{"compound": "orthorhombic ordered TiGe0.5Si1.5", "space_group": "Pmmn", "system": "interstitial gallium", "method": "DFT-r2SCAN", "change in total magnetic moment of the cell on adding one Ga atom [μ_B]": 0.00}
{"compound": "o-Ni4B3", "system": "interstitial gallium", "method": "DFT-r2SCAN", "change in total magnetic moment of the cell on adding one Ga atom [μ_B]": 0.00}